First-principles data

| compound | space group | system | theory | result |
|---|---|---|---|---|
| tetragonal IrNiCu2 (110) surface | P4mm, tetragonal | 5.5 Å slab | r2SCAN | mean distance to the nearest neighbour 2.461 Å; distance between the film's outermost nuclei 3.633 Å; shortest distance between two atoms 2.431 Å |
| Pd2Ni2GeSi | P4mm | Au substituting for Ni, 1 in 8 | HSE06 | substitution energy 1.95 eV |